orthorhombic Co2Cr (space group Cmcm) by DFT-PBEsol => bulk modulus K 294 GPa
triclinic Ge3P4RuSn (space group P1) by PET-OMat-S (machine-learned potential) => bulk modulus K 89 GPa
hexagonal Fr2RbSb (space group P6_3/mmc) by DFT-PBEsol => bulk modulus K 10 GPa
hexagonal IrV3Zr2 (space group P6_3/mmc) by PET-OMAD-S (machine-learned potential) => bulk modulus K 157 GPa
hexagonal Ga3Ir2Mg3Rh (space group P-62m) by DFT-PBEsol => bulk modulus K 135 GPa
tetragonal Br2Cl2Cs2Mg (space group I4/mmm) by DFT (LDA) => bulk modulus K 26 GPa
orthorhombic Cd2Cs3RbSn2Te8 (space group P222) by PET-MAD-S 1.6+D3(BJ) (machine-learned potential) => bulk modulus K 19 GPa
monoclinic O7Si2TiY (space group C2) by MACE-MPA-0 (machine-learned potential) => bulk modulus K 125 GPa